* gas-phase dissociative electron attachment e⁻ + MnCp(CO)(CNMe) → Mn(CO)(CNMe)⁻ + Cp, CNMe: methyl isocyanide: r2SCAN-D4//ωB97X-D3(BJ) (remark: not checked against measurements; a ground state's spin is unsure) reaction threshold energy from thermochemistry at 0 K 2.86 eV
* antipolar orthorhombic (Pbca) HfO2 with Ce on 12.5% of the cation sites, clamped to the polar phase's (111) plane at 0% biaxial strain, in its own lowest orientation, one quasi-random Hf28Ce4O64 cell: DFT-LDA (remark: not checked against measurements) minimum pseudocubic lattice parameter 5.025 Å, intermediate axis length of the pseudocubic unit cell 5.063 Å, length of the longest pseudocubic cell edge 5.211 Å
* interstitial H near the polar-face SiO2/4H-SiC interfaces, model 3, 0.1 Å into the amorphous SiO2 from interface 2, the C face, (000-1), of 4H-SiC against SiO2, bonded to 1 C at charge +1, bonded to 1 Si at charge -1: TASK (remark: one site in one model; a metastable level in HSE06; its depth differs with its charge; the same calculation in HSE06 missed its lab check) 0/-1 trap level above the valence band edge of 4H-SiC 0.86 eV
* S diffusion toward the bulk at the (0001) face of Co in its ferromagnetic state, 2.1 S per nm², inward diffusion, most stable site on the surface to most stable site at 2.15–4.3 Å depth: RPBE + harmonic transition-state theory on rescaled rev-vdW-DF2 geometries and vibrations (remark: not checked against measurements; the saddle leads to a state with a displaced host atom) common logarithm of the first-order rate constant (s⁻¹) at 200 °C -34.5, common logarithm of the first-order rate constant (s⁻¹) at 300 °C -26.2, common logarithm of the first-order rate constant (s⁻¹) at 400 °C -20.5
* SiMe3(NMe2) adsorbed on GaN(0001), with H on three in four of the top Ga atoms, molecularly adsorbed at 0.95 per nm²: RPBE-D3//r2SCAN+rVV10 (remark: not checked against measurements; the slab has an unscreened polarization field) adsorption energy E_ads (negative = exothermic) -0.88 eV
* gaseous Zn(Me-amd)2, name: bis(N,N'-dimethylacetamidinato)zinc: G0W0@ωB97X-D3(BJ)//ωB97X-D3(BJ) (remark: not checked against measurements) negative of the energy of occupied level 14 relative to vacuum, counted from the highest, degenerate levels grouped 15.1 eV, negative of the energy of occupied level 15 relative to vacuum, counted from the highest, degenerate levels grouped 15.5 eV, negative of the energy of occupied level 16 relative to vacuum, counted from the highest, degenerate levels grouped 15.8 eV, negative of the energy of occupied level 17 relative to vacuum, counted from the highest, degenerate levels grouped 16.2 eV, negative of the energy of occupied level 18 relative to vacuum, counted from the highest, degenerate levels grouped 16.9 eV, negative of the energy of occupied level 19 relative to vacuum, counted from the highest, degenerate levels grouped 17.0 eV
* amorphous indium-zinc oxide (1:3 In:Zn), O atom (bonded to 1 In and 3 Zn at 1.98 to 2.06 Å), non-defective cell, melt-quench realization 7: r2SCAN with semicore states (remark: such values missed their lab check; a learned potential made the glass; the sign means little, as η is near 1) nuclear quadrupole coupling constant C_Q of ¹⁷O 1.32 MHz
* Ga2O3 in the amorphous phase, O atom (bonded to 3 Ga; 3.21 Å from the defect) at an O vacancy with one H 3.0 Å away (charge -1; as H on metal; the missing O was bonded to 3 Ga; the metals nearest to the vacant site are Ga at 1.0 Å, Ga at 1.8 Å, Ga at 2.5 Å, Ga at 3.0 Å and Ga at 3.2 Å): r2SCAN meta-GGA (remark: not checked against measurements; a learned potential made the glass; metals trap two of the electrons; includes a lasting rearrangement of the glass; without the cell's charged background, about 0.2 eV higher per unit of positive charge; with the core hole its sign may differ) initial-state oxygen 1s core-electron binding energy minus its mean value in the film without defects -0.26 eV, O 1s binding energy shift without final-state effects, relative to the same atom in the absence of the defect -0.35 eV
* amorphous indium-gallium oxide (1:1 In:Ga), In atom (with a share of the trapped electrons; neighbours O at 2.10, 2.11 and 2.13 Å; nearest metal In at 2.76 Å; 1.49 Å from the defect) at an O vacancy with one H 3.4 Å away (charge -1; as H on metal; the missing O was bonded to 3 In and 1 Ga; the metals nearest to the vacant site are In at 1.5 Å, In at 2.0 Å, Ga at 2.2 Å, In at 3.3 Å and Ga at 3.6 Å): r2SCAN ΔSCF (remark: not checked against measurements; a learned potential made the glass; metals trap two of the electrons, and in HSE06 such forms are almost never as stable as charge +1; without the cell's charged background, about 0.2 eV higher per unit of positive charge) In 3d core-level binding energy shift relative to the In average in the defect-free film -0.25 eV
* aminated m-HfO2(001) (μ-NH2: 3.8 per nm², μ-OH: 3.8 per nm²), one impact of a neutral 25 eV Ar atom, normal incidence, aimed 0.1 Å from the highest Hf atom, on a line passing 1.90 Å from H 1.2 Å above the top and 1.82 Å from N 0.4 Å above the top, slab at 0 K, depth measured below the host's highest atom, negative above it: r2SCAN molecular dynamics (remark: one trajectory, not a mean) rise in potential energy 1.2 fs into the simulation -0.02 eV, rise in potential energy 7.1 fs into the simulation 0.04 eV, rise in potential energy 13 fs into the simulation 0.52 eV, rise in potential energy 19 fs into the simulation 2.11 eV, rise in potential energy 25.1 fs into the simulation 7.15 eV, rise in potential energy 32 fs into the simulation 18.98 eV
* clean Pd(111), reaction AlMe3 → AlMe2* + Me* (dissociative adsorption), 1.05 nm² supercell: RPBE//r2SCAN+rVV10 (remark: not checked against measurements; its electronic state is in doubt) adsorption energy before reaction (negative if bound) -0.54 eV, energy of the product relative to the separated reactants -0.83 eV
* H interstitial in amorphous In-Sn-Zn-O (In:Sn:Zn = 1:1:1), +1 charge state, hydroxyl O coordinated to Zn (2.09 Å), Sn (2.17 Å) and In (2.24 Å), H 2.51 Å from its second-nearest O: r2SCAN meta-GGA (remark: a learned potential made the glass; this method's wavenumbers just missed their lab check) harmonic wavenumber of the O–H stretching mode 3710 1/cm, d(O–H) 0.968 Å, Bader charge of the hydrogen atom 0.58 e